glassy Nb2O5, one Kr atom, at one cell's bottleneck, in a ring of 5 Nb and 5 O atoms, centred 1.97 Å from the nearest atom of the undisturbed glass, closest contact Kr to O 2.53 Å
functional: transition-state theory on r²SCAN+rVV10
remark: not checked against measurements; a learned potential made the glass; bonds of the glass change; one of the path's saddles is unconfirmed, so the barrier may be too low; uncertain by an order of magnitude or more; a real film may be far more permeable
log_10 of the 25 °C dilute-gas permeability through that cell, expressed in mol s⁻¹ m⁻¹ Pa⁻¹: -78.6
log_10 of the 200 °C dilute-gas permeability through that cell, expressed in mol s⁻¹ m⁻¹ Pa⁻¹: -54.9
log_10 of the 400 °C dilute-gas permeability through that cell, expressed in mol s⁻¹ m⁻¹ Pa⁻¹: -43.0